First-principles data

According to HSE06 with spin-orbit coupling, YHI (space group R-3m, no. 166) has an Eg (HSE06+SOC) of 0.00 eV.
According to HSE06 with spin-orbit coupling, CaPb2Po3 (space group P-3m1, no. 164) has an Eg (HSE06+SOC) of 0.17 eV, an E_inv (HSE06, negative for inverted bands) of -0.19 eV and a HSE06 topologically non-trivial gap of 0.17 eV.
At the HSE06 with spin-orbit coupling level, the calcium bismuth iodide CaBiI2 (space group R-3m, no. 166) shows an Eg (HSE06+SOC) of 0.24 eV and a HSE06 topologically non-trivial gap of 0.24 eV.
According to HSE06 with spin-orbit coupling, antiperovskite Sr3SnO has an Eg (HSE06+SOC) of 0.05 eV, an E_inv (HSE06, negative for inverted bands) of 0.05 eV and a HSE06 topologically non-trivial gap of 0.00 eV.